Calculated properties

Compound  Space group  Case  Theory  Result  experimental value
Mo1 Se4 Ti1  Cmm2, orthorhombic  on the lattice of WMoSe4  HSE06  density of states within about 0.2 eV of the Fermi level 0.256 states/eV per atom  -
CaIrO3-type Ga2O3  -  -  HSE06  computed band gap 3.27 eV  Ga2O3 (β): band gap = 4.6 eV (bulk sample, REELS)
Bi1 Ni2 O8 Sb1  Imm2, orthorhombic  -  r²SCAN+rVV10  magnetic moment 0.17 μB/atom  -
ordered Hf0.5Zr0.5SiO4  Cm, monoclinic  -  SevenNet-0 (machine-learned potential)  formation energy -3.00 eV/atom  -
Al1 Co1 Mn1 Rh1  F-43m, cubic  -  HSE12s  density of states within about 0.2 eV of the Fermi level 0.417 states/eV per atom; spin polarisation near the Fermi level -20.55 %; largest spin moment on one atom 4.325 μB  -
Ca2 O4 Sn1  Pnma, orthorhombic  -  HSE06  computed band gap 4.09 eV  Ca2 O4 Sn1 (Pbam): band gap = 5.05 eV
Na3Mn2BiO6  C2  +0.75% biaxial strain in the (001) plane  PBEsol  largest spin moment on one atom 3.471 μB; energy relative to the unstrained cell 0.831 meV/atom; mean in-plane stress, positive in tension 1.711 GPa  -
Cr1 Ir6 Ta1  P4/mmm, tetragonal  -  SevenNet-l3i5 (machine-learned potential)  lowest optical phonon at the zone centre (negative if imaginary) 77.25 cm⁻¹  -
I2 Se1 Sr2  P-3m1, trigonal  -  r²SCAN+rVV10  formation energy -2.25 eV/atom  -
Al1 La4 O12 Y3  P-1, triclinic  +1.2% biaxial strain in the (100) plane  evGW@r²SCAN  computed smallest direct gap 7.957 eV  -
Pt2 S2 Se4 Ta1  P3m1, trigonal  +2% uniaxial strain along [11-20]  LDA  density of states within about 0.2 eV of the Fermi level 0.284 states/eV per atom  -
PuAs  Fm-3m  -  r2SCAN  magnetic moment 2.50 μB/atom  saturation moment per atom = 0.335 μB